amorphous InGaZnO4, O atom (bonded to 1 In, 1 Ga and 2 Zn; 2.70 Å from the defect) at an O vacancy holding one H (charge +1; as H on metal; the missing O was bonded to 1 In and 2 Zn; nearest metals Zn at 2.0 Å, In at 2.1 Å, Zn at 2.3 Å, Ga at 2.8 Å and Ga at 3.0 Å)
functional: r2SCAN meta-GGA
remark: such values missed their lab check; a learned potential made the glass
oxygen-17 quadrupolar coupling C_Q: -2.91 MHz
electric field gradient asymmetry parameter: 0.50